Simulation summary

| Crystal | Space group | System | lab value | Theory | Remark | Result |
|---|---|---|---|---|---|---|
| Hf3Rh3Ni2B | P-62m | neutral B-on-Ni antisite (B_Ni), relative to the pure elements, supercell of 27 atoms | - | PBEsol | - | formation energy 0.67 eV |
| Ti2Co | Fd-3m | Nb at the Ti position (Nb_Ti) (6-fold site), on 1 of 16 sublattice sites | - | HSE06 | - | density of states within about 0.4 eV of the Fermi level 0.669 states/eV per atom |
| InGa3Al2N6 | P3m1 | - | - | r2SCAN | - | lattice constant a 3.214 Å; lattice constant c 15.75 Å |
| Sc8N5 | R-3m | neutral Sc vacancy (V_Sc) (site 3 of 4), 52-atom supercell, Sc-rich conditions | - | r2SCAN | - | formation energy 5.07 eV |
| VSnSe4 | C2/m | 2D sheet, 1-layer-thick film | - | MACE-MPA-0 (machine-learned potential) | doubtful: it includes the strain energy of another functional's geometry | formation energy -0.48 eV/atom |
| (110) chalcopyrite ZnGeN2 surface | - | 9.6-Å-thick slab | bulk ZnGeN2 (orthorhombic, Pna21): band gap 3.3 eV (direct) | HSE06 | - | calculated band gap 2.70 eV |
| Ti2Ga3 | P4/m | (100) surface, 21.7 Å film | - | r2SCAN | - | calculated band gap 0.00 eV |
| (11-20) MgLa2MnO6 surface | R-3 | 11.0-Å-thick slab | - | r2SCAN+rVV10 | - | ionization energy 6.02 eV |
| KLi6TaO6 | R-3m | neutral K vacancy (V_K), 56-atom simulation cell | - | HSE06 | doubtful: the k-mesh, or the interpolation on it, may be too coarse | calculated widest gap near the Fermi level 6.125 eV |
| MgBeSi2As3P | P1 | - | - | r2SCAN | - | volume 20.5 Å³/atom |
| RbAuS2 | P4/mbm | - | - | HSE06 | - | formation energy -0.62 eV/atom |
| Sr3NiPtO6 | R-3c | neutral Sr vacancy (V_Sr), 44-atom simulation cell | - | HSE06 | - | net spin moment of the cell 8 μB; largest spin moment on one atom 2.035 μB |
| Rb4PbBr6 | R-3c | neutral Rb vacancy (V_Rb) (6-fold site), 44-atom simulation cell | - | r2SCAN+rVV10 | - | net spin moment of the cell 1 μB; largest spin moment on one atom 0.072 μB |
| (001) HfTi4N4 surface | I4/m | 4.2-Å-thick slab | - | PBEsol | doubtful | density of states within about 0.2 eV of the Fermi level 0.479 states/eV per atom |
| Ru2Rh3Pt4 | C2/m | (100) surface, 21.8 Å film | - | r2SCAN | - | mean distance to the nearest neighbour 2.642 Å; distance between the film's outermost nuclei 21.07 Å; shortest distance between two atoms 2.586 Å |
| Ba2Sr3InGa5 | P-6m2 | Pb at the Ga position (Pb_Ga) (3-fold site), on 1 of 20 sublattice sites | - | r2SCAN | - | density of states within about 0.4 eV of the Fermi level 0.553 states/eV per atom |
| Ga8Se3S5 | Cm | - | - | rev-vdW-DF2 | - | formation energy -0.67 eV/atom |
| Ba3AlSb2O9 | P-3m1 | S at the O position (S_O) (next to 2 Sb), on 1 of 18 sublattice sites | - | mBEEF | - | density of states within about 0.4 eV of the Fermi level 0.065 states/eV per atom |
| Ra2TeH2 | I4/mmm | - | - | vdW-DF2 | - | shear modulus (Hill average) 14.43 GPa; Young's modulus (Hill average) 36.80 GPa; elastic constant C11 58.76 GPa; elastic constant C12 11.17 GPa; elastic constant C13 16.54 GPa; elastic constant C33 41.49 GPa |
| NiAg2Cu4 | I4mm | neutral Ni vacancy (V_Ni), 35-atom simulation cell | - | PBEsol | - | density of states within about 0.4 eV of the Fermi level 0.430 states/eV per atom |
| Ag2HgBr4 | I-42m | Cl substituting for Br, 1 in 20 | - | DD-RSH-CAM | - | calculated widest gap near the Fermi level 3.890 eV; calculated gap between filled and empty levels 3.890 eV |
| (001) MnP-type RhSb surface | - | 15.8-Å-thick slab | - | HSEsol | - | work function 4.78 eV |
| KCuS | Pnma | - | - | PBEsol | - | mean electron effective mass 0.50 m_e |
| KMgSbCl6 | P312 | - | - | PBEsol | - | elastic constant C44 6.75 GPa; Poisson's ratio (Hill average) 0.323; longitudinal speed of sound in a polycrystal 3.120 km/s; transverse speed of sound in a polycrystal 1.596 km/s; elastic Debye temperature 172.5 K |